First-principles data

formula  symmetry  system  method  remark  result
Ti4CN3  P4/mmm  -  PET-OMAD-S (machine-learned potential)  -  lowest optical phonon at the zone centre (negative if imaginary) 190.5 cm⁻¹
Si2CGe  R3m  uniaxially strained by +1.5% along [0001]  DFT (LDA)  -  volume 14 Å³/atom
CuAu-ordered GaInSb2  P-4m2  +0.5% (001) biaxial strain  DFT (LDA)  -  volume 30 Å³/atom
AuKSeO6  P312  at 12 gigapascals  DFT (PBE)  doubtful  calculated band gap 1.4 eV
GeSi7C8  P3m1  uniaxially strained by +2% along [0001], zero transverse strain  DFT (r2SCAN)  -  mean distance to the nearest neighbour 1.901 Å; shortest distance from Ge to its first shell of neighbours 1.931 Å; longest distance from Ge to its first shell of neighbours 2.027 Å
SnNbCa2O6  I4/m  -  SCAN  -  calculated band gap 0.0 eV
LiS2O2Cl  Imm2  -  PBE+D3(BJ)  -  lattice constant a 5.225 Å; lattice constant b 8.502 Å; lattice constant c 5.591 Å; density 1.852 g/cm³; mean distance to the nearest neighbour 1.754 Å
Mn2LaBaSb4  I4mm  +1.2% (110) biaxial strain  DFT (PBE)  -  density of states within about 0.2 eV of the Fermi level 0.557 states/eV per atom; largest spin moment on one atom 3.662 μB; energy relative to the unstrained cell 2.255 meV/atom; mean in-plane stress, positive in tension 1.071 GPa